Relaxed structures from a DFT study of Si on Al's site near the interface of amorphous Al2O3 on amorphous InGa3Zn2O8

They can include metastable forms and reference structures, such as a clean host or a free molecule. Learned potentials proposed many of the starting structures, and made any amorphous part.

A periodic cell (Al51Ga30In10O158SiZn20, net moment 1 μB), relaxed in r2SCAN:
270
Lattice="11 0 0 0 11 0 0 0 25.3497" pbc="T T T"
O 7.86 9.303 0.168
Ga 8.278 3.966 0.326
O 0.273 9.863 0.299
In 2.487 3.849 0.491
Zn 7.522 0.246 0.645
O 5.537 7.135 0.56
Zn 3.592 0.623 0.707
Ga 5.509 5.213 0.925
Ga 9.566 9.056 0.939
Ga 3.411 7.309 1.024
O 3.657 5.434 1.15
O 8.923 5.519 1.117
O 5.863 3.2 1.177
O 1.504 7.695 1.191
In 10.99 6.16 1.262
O 8.951 2.845 1.62
O 3.019 2.232 1.69
O 3.277 10.02 1.706
O 0.338 0.928 1.822
Zn 10.891 2.804 1.795
Zn 1.416 9.672 1.942
O 6.255 0.334 2.143
O 8.961 10.524 2.093
O 0.81 4.419 2.294
O 9.862 7.767 2.322
Ga 6.045 2.078 2.6
O 5.997 5.514 2.753
Zn 8.284 6.398 2.776
O 3.939 7.77 2.779
O 7.221 8.004 2.995
Ga 10.229 0.309 3.222
Zn 8.709 3.636 3.344
Ga 5.623 7.271 3.377
Ga 3.844 9.812 3.438
Ga 2.838 1.977 3.478
In 7.271 10.009 3.453
O 0.362 9.783 3.621
O 4.658 2.523 3.846
O 0.944 6.68 3.821
O 7.27 2.426 3.934
Zn 4.789 4.561 3.892
Ga 10.696 8.023 3.973
O 2.86 0.294 4.107
Ga 1.278 4.779 4.066
O 9.992 1.897 4.242
O 8.711 5.249 4.298
Zn 2.777 7.107 4.337
O 5.417 9.723 4.375
O 1.757 2.926 4.569
O 3.114 5.196 4.654
O 8.729 10.683 4.85
O 2.961 8.878 5.033
Zn 1.609 10.313 5.142
Ga 8.31 1.513 5.215
O 5.194 7.203 5.187
Ga 5.504 2.434 5.553
O 5.913 4.251 5.595
O 10.007 7.958 5.638
O 0.521 4.691 5.805
Zn 10.696 2.901 5.874
Ga 4.631 8.839 5.986
O 6.655 1.095 6.074
In 7.816 5.003 6.222
Zn 4.811 5.819 6.408
O 8.742 2.867 6.489
In 2.439 3.848 6.538
Zn 10.757 6.306 6.612
O 4.055 2.426 6.716
In 9.136 9.569 6.679
O 0.538 10.274 6.687
O 4.543 10.445 6.983
O 7.091 9.149 7.171
O 0.95 2.447 7.429
Ga 6.325 10.801 7.401
O 9.206 5.718 7.512
O 1.348 7.049 7.461
O 6.325 5.995 7.647
O 3.643 5.082 7.744
Zn 1.497 0.574 7.758
O 4.223 8.046 7.785
Ga 0.853 8.733 7.787
O 8.834 0.25 8.056
Ga 4.442 1.922 8.437
In 8.04 2.23 8.479
O 10.113 8.862 8.492
O 6.13 1.181 8.684
Zn 2.904 6.705 8.687
Ga 3.863 9.794 8.666
In 6.196 7.822 8.762
O 3.147 0.743 8.893
O 2.029 9.542 8.895
Ga 5.465 4.826 8.952
O 7.136 4.002 9.134
Ga 0.374 2.744 9.202
Zn 8.778 5.135 9.282
O 9.655 3.227 9.525
O 5.505 9.718 9.603
O 0.248 0.878 9.702
O 4.512 3.293 9.657
O 1.627 3.973 9.791
Ga 9.594 10.918 9.76
O 4.86 6.308 9.946
Ga 9.506 7.915 9.942
O 7.782 7.323 9.992
Zn 1.902 0.06 10.361
O 10.063 6.241 10.405
Zn 6.309 0.25 10.556
O 8.216 0.994 10.554
O 2.115 6.964 10.6
Ga 3.088 3.365 10.801
O 9.814 9.485 11.005
In 0.78 5.429 11.153
O 2.994 9.832 11.32
O 2.459 1.783 11.524
In 9.142 2.59 11.637
Ga 4.445 6.383 11.74
Zn 7.858 6.314 11.751
Ga 2.182 8.321 11.877
O 0.007 3.544 11.975
O 3.524 4.698 12.027
O 5.335 1.041 12.053
O 8.23 4.458 12.145
O 6.084 6.906 12.413
Zn 3.682 0.206 12.495
O 10.305 1.116 12.839
Ga 1.083 1.597 12.794
O 3.496 7.497 12.938
Ga 9.858 9.125 12.854
O 8.506 7.856 12.982
O 0.646 8.361 13.02
O 0.652 5.675 13.294
Ga 6.195 1.859 13.418
O 1.982 0.107 13.497
Ga 6.742 8.26 13.536
O 8.039 2.131 13.632
O 5.984 3.677 13.68
Al 0.081 4.082 13.681
Zn 4.096 4.13 13.744
Al 7.844 4.085 13.827
O 6.586 10.055 13.788
O 1.307 2.877 14.073
Al 0.706 7.086 14.299
O 9.726 10.056 14.441
Ga 9.469 0.98 14.586
O 9.578 4.046 14.592
O 7.537 5.617 14.746
Al 3.769 7.519 14.734
O 4.203 5.72 14.989
O 5.537 1.352 15.135
O 5.739 7.633 15.062
O 3.388 9.307 15.099
Al 2.031 10.501 15.116
O 2.122 6.847 15.283
O 10.325 7.325 15.345
Al 6.523 10.836 15.338
O 3.314 3.448 15.502
Al 5.896 5.785 15.548
Al 1.506 2.543 15.838
Al 8.73 6.563 15.758
O 8.109 0.413 15.915
O 10.59 1.936 15.924
Al 2.588 5.167 15.881
Al 9.955 9.039 15.947
O 2.34 0.972 16.043
O 0.72 9.687 16.039
Al 4.835 2.719 16.142
O 0.897 4.326 16.116
O 8.257 8.278 16.128
Al 9.902 3.635 16.371
O 5.863 4.128 16.451
O 5.806 9.809 16.557
Al 4.13 9.389 16.71
Al 6.577 8.134 16.821
O 8.188 2.981 16.879
O 9.087 5.274 16.962
O 6.759 6.33 17.057
O 4.22 7.713 17.141
Al 7.378 4.554 17.315
Al 8.068 1.331 17.427
O 2.71 5.356 17.635
O 4.382 2.04 17.672
Al 1.266 9.674 17.745
O 3.025 10.248 17.679
O 1.646 2.565 17.793
Al 2.79 1.081 17.91
O 10.249 9.153 18.095
O 10.434 3.538 18.198
Al 1.23 4.402 18.214
Al 2.992 7.015 18.17
O 1.538 8.026 18.25
O 6.621 0.772 18.286
O 9.445 0.898 18.461
Al 0.031 1.851 18.497
O 0.197 5.864 18.529
O 6.888 8.619 18.517
O 0.971 0.215 18.583
Al 9.576 5.138 18.881
Al 10.851 7.552 18.912
O 7.768 4.544 19.096
Al 5.215 1.727 19.218
O 9.059 6.94 19.264
Al 6.439 10.236 19.31
Al 9.552 10.341 19.315
O 3.482 1.014 19.673
Al 7.45 7.423 19.672
O 3.575 6.789 19.819
O 4.909 9.382 19.878
O 6.108 6.174 20.01
O 1.832 4.284 20.051
O 0.522 1.895 20.228
O 6.045 3.11 20.184
O 8.025 10.16 20.184
Si 6.653 4.641 20.331
Al 1.043 0.171 20.47
O 5.798 0.626 20.542
O 9.977 4.803 20.597
O 0.255 7.687 20.638
O 2.205 9.785 20.598
Al 4.93 7.723 20.669
Al 3.848 10.561 20.678
Al 2.938 5.461 20.822
O 10.487 10.36 20.779
Al 1.297 3.051 21.234
O 6.789 8.156 21.247
Al 0.043 6.065 21.388
O 4.237 4.587 21.507
Al 1.819 8.226 21.551
Al 6.726 1.671 21.67
O 7.41 4.828 21.844
Al 7.723 9.566 21.846
O 1.77 6.284 21.879
O 3.69 8.19 21.924
O 8.41 2.325 22.012
Al 9.252 4.147 22.092
O 1.065 0.403 22.269
O 2.645 2.482 22.321
O 0.149 3.661 22.426
O 3.961 10.978 22.473
Al 10.695 10.222 22.613
Al 4.144 3.377 22.705
O 9.874 6.014 22.736
O 9.184 9.072 22.727
O 6.968 10.988 22.671
O 5.682 2.465 22.859
O 0.895 8.854 23.049
Al 2.51 0.843 23.067
O 5.173 6.395 23.197
Al 6.705 5.701 23.319
Al 4.27 7.809 23.517
Al 5.392 10.768 23.529
Al 9.339 7.465 23.551
Al 8.858 1.805 23.668
O 10.08 0.544 23.952
O 9.299 3.629 24.04
O 7.672 7.054 23.966
O 5.498 9.061 23.99
Al 0.099 3.888 24.145
O 4.083 3.434 24.476
O 2.943 7.952 24.634
O 2.147 0.511 24.72
O 6.693 4.565 24.735
O 7.551 1.844 24.843
Al 5.75 2.55 24.759
Al 1.119 8.377 24.796
O 5.156 0.811 24.913
O 0.967 5.141 24.966
O 10.351 7.674 24.978
Al 6.663 8.132 24.997
O 0.582 2.561 25.179
Al 0.464 0.712 25.319

A periodic cell (Al51Ga30In10O158SiZn20, charge +1), relaxed in HSE06:
270
Lattice="11 0 0 0 11 0 0 0 25.3497" pbc="T T T"
O 7.852 9.287 0.182
Ga 8.293 3.979 0.319
O 0.265 9.86 0.301
In 2.509 3.845 0.456
Zn 7.462 0.215 0.615
O 5.556 7.143 0.573
Zn 3.579 0.636 0.69
Ga 5.519 5.22 0.908
Ga 9.561 9.049 0.94
Ga 3.417 7.298 1.001
O 3.667 5.43 1.113
O 8.928 5.526 1.125
O 5.862 3.19 1.173
In 10.982 6.162 1.236
O 1.504 7.684 1.176
O 8.959 2.872 1.624
O 2.996 2.251 1.692
Zn 10.904 2.829 1.746
O 3.264 10.066 1.744
O 0.324 0.946 1.793
Zn 1.418 9.654 1.924
O 8.96 10.5 2.12
O 6.27 0.334 2.165
O 0.764 4.453 2.321
O 9.877 7.764 2.326
Ga 6.058 2.078 2.597
O 5.984 5.519 2.741
O 3.941 7.779 2.747
Zn 8.293 6.401 2.786
O 7.228 7.997 3.04
Ga 10.241 0.326 3.18
Zn 8.687 3.632 3.346
Ga 5.615 7.278 3.35
Ga 2.842 1.992 3.478
Ga 3.846 9.853 3.457
In 7.276 9.999 3.455
O 0.359 9.802 3.613
O 4.667 2.529 3.841
O 7.268 2.409 3.946
Zn 4.792 4.565 3.888
O 0.949 6.706 3.869
Ga 10.7 8.043 3.972
O 2.869 0.327 4.142
Ga 1.276 4.802 4.071
O 9.99 1.847 4.269
O 8.68 5.234 4.313
Zn 2.799 7.117 4.301
O 5.421 9.722 4.374
O 1.765 2.944 4.568
O 3.115 5.197 4.644
O 8.663 10.661 4.905
O 2.963 8.893 5.01
Zn 1.602 10.311 5.13
Ga 8.304 1.494 5.225
O 5.155 7.202 5.161
Ga 5.501 2.44 5.547
O 5.916 4.252 5.599
O 10.005 7.989 5.635
O 0.527 4.689 5.808
Zn 10.688 2.91 5.882
Ga 4.617 8.835 5.972
O 6.646 1.122 6.107
In 7.8 4.984 6.228
Zn 4.801 5.83 6.408
O 8.745 2.845 6.495
In 2.438 3.843 6.516
Zn 10.752 6.319 6.601
O 4.062 2.442 6.718
In 9.117 9.563 6.698
O 0.562 10.282 6.697
O 4.539 10.434 6.975
O 7.095 9.165 7.214
O 0.957 2.468 7.445
Ga 6.306 10.804 7.398
O 9.196 5.7 7.48
O 1.323 7.069 7.478
O 6.306 6.004 7.647
O 3.611 5.083 7.72
Zn 1.476 0.587 7.786
O 4.22 8.046 7.776
Ga 0.848 8.752 7.802
O 8.858 0.254 8.074
Ga 4.444 1.926 8.433
In 8.045 2.213 8.485
O 10.104 8.855 8.484
O 6.127 1.175 8.691
Zn 2.88 6.697 8.684
Ga 3.859 9.79 8.653
In 6.176 7.822 8.771
O 3.154 0.744 8.878
Ga 5.462 4.83 8.949
O 2.036 9.545 8.905
O 7.131 3.99 9.062
Ga 0.375 2.754 9.218
Zn 8.783 5.131 9.258
O 9.651 3.217 9.524
O 4.493 3.305 9.638
O 5.489 9.716 9.6
O 0.263 0.882 9.692
O 1.613 3.976 9.825
Ga 9.603 10.94 9.778
O 4.856 6.299 9.948
Ga 9.484 7.922 9.936
O 7.771 7.311 9.972
Zn 1.939 0.08 10.373
O 10.059 6.251 10.378
Zn 6.297 0.255 10.563
O 8.226 1.011 10.555
O 2.102 6.945 10.617
Ga 3.086 3.371 10.811
O 9.795 9.49 10.993
In 0.747 5.438 11.167
O 2.976 9.82 11.346
O 2.451 1.787 11.525
In 9.146 2.598 11.658
Ga 4.443 6.376 11.748
Zn 7.84 6.323 11.765
Ga 2.182 8.301 11.894
O 10.986 3.568 11.983
O 3.559 4.683 12.03
O 5.34 1.031 12.072
O 8.208 4.452 12.136
O 6.072 6.928 12.406
Zn 3.701 0.163 12.53
O 10.322 1.131 12.837
Ga 1.103 1.588 12.824
Ga 9.854 9.117 12.851
O 3.492 7.481 12.95
O 8.487 7.878 12.959
O 0.63 8.345 13.01
O 0.639 5.675 13.293
Ga 6.202 1.851 13.435
O 2 0.11 13.522
Ga 6.732 8.268 13.545
O 8.046 2.122 13.614
O 5.996 3.666 13.692
Al 0.079 4.082 13.696
Zn 4.114 4.137 13.761
Al 7.843 4.086 13.826
O 6.567 10.059 13.803
O 1.315 2.887 14.074
Al 0.693 7.079 14.304
O 9.729 10.061 14.427
Ga 9.47 0.984 14.582
O 9.57 4.04 14.59
O 7.537 5.62 14.74
Al 3.761 7.509 14.758
O 4.206 5.719 15.003
O 5.54 1.355 15.144
O 5.744 7.631 15.066
O 3.385 9.302 15.098
Al 2.035 10.501 15.141
O 2.112 6.83 15.277
O 10.306 7.324 15.337
Al 6.519 10.836 15.353
O 3.318 3.449 15.507
Al 5.902 5.787 15.554
Al 1.499 2.546 15.844
Al 8.71 6.565 15.78
O 8.108 0.418 15.908
O 10.586 1.939 15.908
Al 2.584 5.159 15.887
Al 9.954 9.038 15.93
O 2.333 0.979 16.05
O 0.712 9.684 16.038
O 0.892 4.321 16.108
O 8.259 8.293 16.124
Al 4.838 2.725 16.154
Al 9.9 3.63 16.372
O 5.867 4.136 16.459
O 5.796 9.803 16.563
Al 4.122 9.377 16.711
Al 6.584 8.14 16.813
O 8.191 2.977 16.882
O 9.091 5.267 16.963
O 6.79 6.337 17.042
O 4.192 7.696 17.112
Al 7.387 4.549 17.316
Al 8.073 1.328 17.425
O 2.694 5.35 17.637
O 4.384 2.04 17.677
Al 1.25 9.668 17.748
O 3.009 10.243 17.661
O 1.642 2.564 17.795
Al 2.788 1.078 17.909
O 10.255 9.152 18.099
O 10.437 3.535 18.198
Al 1.222 4.398 18.221
Al 2.977 7.008 18.164
O 6.627 0.767 18.282
O 1.532 8.023 18.254
O 9.451 0.896 18.455
Al 0.035 1.85 18.503
O 0.194 5.86 18.539
O 6.873 8.607 18.513
O 0.969 0.211 18.587
Al 9.573 5.138 18.881
Al 10.847 7.55 18.916
O 7.764 4.545 19.095
Al 5.221 1.716 19.216
O 9.056 6.938 19.26
Al 6.442 10.231 19.305
Al 9.561 10.342 19.309
O 3.491 1.003 19.665
Al 7.449 7.419 19.666
O 3.583 6.783 19.805
O 4.906 9.386 19.867
O 6.114 6.169 20.014
O 1.833 4.285 20.056
O 0.531 1.891 20.229
O 6.054 3.104 20.196
O 8.031 10.147 20.168
Si 6.657 4.638 20.335
Al 1.041 0.166 20.469
O 5.811 0.623 20.538
O 9.97 4.803 20.596
O 0.25 7.682 20.64
Al 4.929 7.73 20.645
O 2.204 9.782 20.604
Al 3.844 10.554 20.67
Al 2.945 5.462 20.819
O 10.485 10.361 20.778
Al 1.301 3.05 21.23
O 6.784 8.16 21.233
Al 0.048 6.056 21.378
O 4.237 4.589 21.519
Al 1.815 8.218 21.545
Al 6.731 1.678 21.659
O 7.408 4.827 21.849
Al 7.725 9.566 21.829
O 1.772 6.286 21.868
O 3.695 8.177 21.91
O 8.411 2.332 22.017
Al 9.254 4.148 22.09
O 1.06 0.396 22.266
O 2.645 2.477 22.318
O 0.148 3.662 22.417
O 3.962 10.977 22.465
Al 10.694 10.216 22.604
Al 4.149 3.362 22.696
O 9.886 6.007 22.737
O 9.182 9.072 22.721
O 6.978 10.987 22.661
O 5.684 2.449 22.861
O 0.891 8.848 23.047
Al 2.508 0.835 23.054
O 5.173 6.394 23.245
Al 6.705 5.701 23.319
Al 9.348 7.465 23.535
Al 4.271 7.817 23.506
Al 5.398 10.773 23.508
Al 8.856 1.803 23.665
O 10.08 0.545 23.949
O 9.306 3.626 24.045
O 7.681 7.052 23.953
O 5.502 9.065 23.977
Al 0.103 3.885 24.13
O 4.09 3.409 24.468
O 2.95 7.969 24.633
O 2.144 0.505 24.707
O 6.703 4.574 24.749
O 7.556 1.838 24.845
Al 5.758 2.535 24.756
Al 1.117 8.38 24.788
O 5.174 0.79 24.918
O 0.97 5.12 24.978
O 10.348 7.676 24.974
Al 6.661 8.123 24.973
O 0.598 2.562 25.159
Al 0.46 0.71 25.296

A periodic cell (Al51Ga30In10O158SiZn20, charge +1), relaxed in HSE06:
270
Lattice="11 0 0 0 11 0 0 0 25.3497" pbc="T T T"
Ga 8.361 3.946 0.208
O 7.866 9.356 0.198
O 0.274 9.89 0.264
In 2.518 3.893 0.394
O 5.584 7.157 0.612
Zn 7.554 0.311 0.71
Zn 3.585 0.681 0.677
Ga 5.529 5.232 0.942
Ga 9.576 9.077 0.917
Ga 3.424 7.318 0.983
O 3.671 5.452 1.12
O 8.919 5.505 1.118
O 5.796 3.206 1.182
In 10.96 6.183 1.235
O 1.5 7.707 1.171
O 8.975 2.869 1.581
O 0.329 0.988 1.726
O 2.967 2.308 1.665
Zn 10.922 2.874 1.654
O 3.27 10.117 1.737
Zn 1.427 9.686 1.887
O 8.968 10.542 2.125
O 6.271 0.367 2.179
O 0.723 4.482 2.334
O 9.861 7.797 2.316
Ga 6.037 2.112 2.607
O 3.93 7.811 2.738
O 5.975 5.535 2.771
Zn 8.277 6.419 2.752
O 7.221 8.018 3.047
Ga 10.274 0.385 3.13
Zn 8.682 3.676 3.269
Ga 5.602 7.303 3.346
Ga 2.817 2.03 3.453
Ga 3.836 9.889 3.451
In 7.269 10.018 3.464
O 0.358 9.842 3.585
O 4.645 2.556 3.847
O 7.276 2.457 3.923
Zn 4.761 4.595 3.899
O 0.927 6.737 3.879
Ga 10.688 8.085 3.958
O 2.853 0.366 4.129
Ga 1.247 4.828 4.072
O 9.992 1.842 4.273
O 8.676 5.252 4.287
Zn 2.781 7.145 4.277
O 5.406 9.747 4.378
O 1.751 2.969 4.569
O 3.088 5.226 4.653
O 8.609 10.68 4.938
O 2.945 8.921 5
Zn 1.585 10.342 5.113
Ga 8.289 1.525 5.201
O 5.137 7.221 5.16
Ga 5.459 2.467 5.559
O 5.89 4.271 5.611
O 10.011 8.033 5.633
O 0.506 4.708 5.813
Zn 10.683 2.918 5.866
Ga 4.591 8.85 5.965
O 6.622 1.163 6.098
In 7.794 4.987 6.19
Zn 4.789 5.861 6.425
O 8.733 2.864 6.488
In 2.418 3.875 6.517
Zn 10.733 6.347 6.587
O 4.03 2.456 6.736
In 9.098 9.586 6.702
O 0.579 10.306 6.705
O 4.518 10.444 6.98
O 7.08 9.187 7.233
Ga 6.287 10.828 7.366
O 0.942 2.487 7.451
O 9.165 5.732 7.458
O 1.293 7.081 7.503
O 3.596 5.1 7.734
O 6.295 6.008 7.664
Zn 1.489 0.618 7.774
O 4.207 8.05 7.774
Ga 0.84 8.775 7.805
O 8.854 0.276 8.079
Ga 4.427 1.932 8.445
In 8.029 2.222 8.476
O 10.093 8.888 8.496
O 6.11 1.173 8.69
Zn 2.859 6.711 8.697
Ga 3.85 9.789 8.659
In 6.163 7.831 8.776
O 3.137 0.747 8.891
O 2.034 9.528 8.933
Ga 5.447 4.839 8.961
O 7.115 3.99 9.092
Ga 0.357 2.749 9.225
Zn 8.771 5.13 9.226
O 9.633 3.219 9.528
O 5.458 9.704 9.63
O 0.25 0.883 9.708
O 4.476 3.309 9.652
Ga 9.593 10.935 9.779
O 1.597 3.964 9.851
Ga 9.477 7.923 9.93
O 4.852 6.306 9.973
O 7.76 7.328 9.986
Zn 1.921 0.062 10.377
O 10.044 6.245 10.367
Zn 6.28 0.245 10.562
O 8.21 1.001 10.567
O 2.102 6.929 10.648
Ga 3.074 3.362 10.833
O 9.784 9.482 11.006
In 0.725 5.426 11.169
O 2.958 9.82 11.376
O 2.44 1.778 11.555
In 9.12 2.584 11.665
Zn 7.84 6.307 11.748
Ga 4.438 6.369 11.772
Ga 2.195 8.289 11.921
O 10.957 3.542 11.995
O 5.33 1.02 12.086
O 3.559 4.672 12.052
O 8.216 4.453 12.184
O 6.078 6.889 12.44
Zn 3.677 0.168 12.552
Ga 1.083 1.573 12.845
O 10.301 1.108 12.859
Ga 9.853 9.093 12.854
O 3.5 7.469 12.993
O 8.504 7.831 12.984
O 0.63 8.323 13.022
O 0.612 5.644 13.292
Ga 6.193 1.856 13.433
O 1.976 0.101 13.554
O 8.036 2.114 13.645
Ga 6.747 8.229 13.557
O 5.998 3.664 13.716
Al 0.04 4.057 13.701
Zn 4.127 4.144 13.779
O 6.574 10.019 13.809
Al 7.825 4.08 13.863
O 1.277 2.876 14.101
Al 0.708 7.047 14.292
O 9.718 10.015 14.443
Ga 9.456 0.941 14.596
O 9.552 4.046 14.647
O 7.516 5.586 14.849
Al 3.751 7.498 14.828
O 4.224 5.709 15.037
O 5.529 1.349 15.141
O 5.802 7.602 15.121
O 3.383 9.303 15.103
Al 2.022 10.482 15.174
O 2.106 6.784 15.277
Al 6.499 10.834 15.335
O 10.345 7.268 15.358
O 3.319 3.428 15.51
Al 5.891 5.782 15.647
Al 8.79 6.48 15.78
O 8.091 0.373 15.924
O 10.555 1.906 15.918
Al 1.478 2.523 15.865
Al 2.591 5.13 15.898
Al 9.974 8.988 15.937
O 2.32 0.967 16.069
O 8.299 8.203 16.149
O 0.694 9.659 16.067
Al 4.816 2.691 16.176
O 0.906 4.289 16.171
Al 9.859 3.556 16.422
O 5.841 4.12 16.506
O 5.78 9.802 16.545
Al 4.106 9.374 16.732
Al 6.606 8.2 16.762
O 8.146 2.877 16.993
O 9.024 5.173 17.008
O 4.126 7.666 17.019
O 6.733 6.35 17.221
Al 7.347 4.413 17.395
Al 8.057 1.208 17.486
O 2.743 5.325 17.639
O 4.39 1.965 17.689
O 2.954 10.204 17.654
O 1.634 2.531 17.827
Al 1.201 9.623 17.797
Al 2.764 1.029 17.935
O 10.392 3.465 18.229
Al 1.281 4.353 18.208
Al 2.968 6.999 18.155
O 10.283 9.102 18.158
O 6.619 0.63 18.331
O 1.502 7.962 18.256
O 9.454 0.821 18.495
O 6.876 8.503 18.508
O 0.974 0.204 18.615
Al 0.02 1.81 18.561
O 0.233 5.75 18.58
Al 9.613 5.058 18.937
Al 7.333 6.829 18.951
Al 10.846 7.445 18.969
O 9.071 6.829 19.106
Al 5.223 1.558 19.22
O 7.479 4.754 19.16
Al 6.465 10.078 19.395
Al 9.562 10.261 19.36
O 3.501 0.93 19.685
O 4.817 9.385 19.692
O 3.603 6.83 19.779
O 1.988 4.259 20.03
O 6.041 6.333 20.137
O 6.075 3.003 20.174
O 8.054 10.078 20.212
O 0.554 1.902 20.276
Al 1.056 0.159 20.497
Si 6.253 4.692 20.512
O 5.854 0.534 20.614
O 2.156 9.734 20.586
O 9.87 4.688 20.656
O 0.271 7.486 20.69
Al 4.989 7.844 20.66
Al 3.813 10.451 20.689
Al 3.05 5.493 20.759
O 10.513 10.343 20.805
Al 1.402 3.067 21.212
O 4.553 4.594 21.293
Al 6.695 1.817 21.515
Al 0.144 5.816 21.524
Al 1.809 8.149 21.538
O 6.392 8.53 21.557
O 7.214 4.843 21.925
O 1.924 6.239 21.89
O 3.675 8.254 21.887
Al 7.71 9.564 21.876
O 8.359 2.356 21.98
Al 8.986 4.201 22.126
O 2.782 2.489 22.229
O 1.114 0.399 22.285
O 0.495 4.003 22.376
O 4.01 10.964 22.465
Al 4.24 3.405 22.639
Al 10.719 10.176 22.609
O 9.832 6.023 22.725
O 9.184 9.055 22.719
O 7.192 0.109 22.824
O 5.724 2.48 22.838
Al 2.578 0.858 23.04
O 0.899 8.816 23.036
O 5.053 6.378 23.294
Al 6.623 5.77 23.407
Al 8.539 1.357 23.469
Al 9.322 7.465 23.53
Al 4.282 7.905 23.481
Al 5.459 10.819 23.515
O 10.033 0.474 23.871
O 9.316 3.783 23.923
O 7.638 7.101 23.985
Al 0.086 3.967 24.058
O 5.471 9.143 24.097
O 4.108 3.506 24.392
O 2.957 8.007 24.63
O 2.159 0.572 24.689
Al 5.769 2.604 24.758
O 6.686 4.577 24.772
Al 1.121 8.38 24.779
O 5.159 0.88 24.884
O 7.582 1.901 24.856
O 0.959 5.154 24.999
O 10.334 7.693 24.971
Al 6.657 8.193 25.031
O 0.557 2.595 25.054
Al 0.447 0.751 25.219
